DFT results

| formula | functional | remark | result |
|---|---|---|---|
| single Zr adatom on the Mo(110) surface | r2SCAN+rVV10 | this method missed its lab check on barriers | adatom migration barrier for hopping in the most favorable direction 0.307 eV |
| single Cu adatom on the Ni(111) surface | r2SCAN+rVV10 | this method missed its lab check on barriers | adatom migration barrier for hopping in the most favorable direction 0.085 eV |
| isolated Cu adatom on clean β-Si3N4(0001) | rev-vdW-DF2 | the same calculation in r2SCAN+rVV10 missed its lab check on barriers; the surface is metastable, as it has a lower form | adatom migration barrier for hopping in the most favorable direction 0.552 eV |
| one adsorbed Ru atom on the bare (110) surface of InP | PBEsol | the same calculation in r2SCAN+rVV10 missed its lab check on barriers; the adatom is metastable, as it's lower once it enters or rearranges the surface; it may sink or react before it hops; it lies within the top layers, so is no ordinary adatom; assumes that the spin changes freely along the path | adatom migration barrier for hopping in the most favorable direction 0.625 eV; hopping diffusion barrier E_hop along the next-easiest direction after the easiest 1.840 eV |
| one Cu adatom on strained Ta(110) (εxx = εyy = +3%) | PBEsol | not checked against measurements | adatom migration barrier for hopping in the most favorable direction 0.358 eV |
| a single Cu adatom on Ru(0001) with Zn in a quarter of its top layer | RPBE | not checked against measurements; the added element's arrangement is assumed | adatom migration barrier for hopping in the most favorable direction 0.326 eV |
| single tungsten adatom on a pseudomorphic tantalum monolayer on tungsten (110) | RPBE | not checked against measurements; the added element's arrangement is assumed | adatom migration barrier for hopping in the most favorable direction 0.618 eV |
| single H adatom on the Cu(111) surface | r2SCAN+rVV10 | this method missed its lab check on barriers | adatom migration barrier for hopping in the most favorable direction 0.135 eV |
| isolated Co adatom on Co(0001) with in-surface Ru at a concentration of 1/4 ML | RPBE | not checked against measurements; the added element's arrangement is assumed | adatom migration barrier for hopping in the most favorable direction 0.383 eV |
| a single Cu adatom on Si(111), with one F on each top Si atom | rev-vdW-DF2 | the same calculation in r2SCAN+rVV10 missed its lab check on barriers; a lower route may have been missed; the adatom is metastable, as it's lower once it enters or rearranges the surface; an idealized termination | adatom migration barrier for hopping in the most favorable direction 0.695 eV |
| adsorbed Au monomer on graphene | PBEsol | the same calculation in r2SCAN+rVV10 missed its lab check on barriers | adatom migration barrier for hopping in the most favorable direction 0.037 eV |
| isolated Mn adatom on clean β-Mo2N(001) | r2SCAN+rVV10 | this method missed its lab check on barriers; the slab's magnetism may be an artefact | adatom migration barrier for hopping in the most favorable direction 0.449 eV |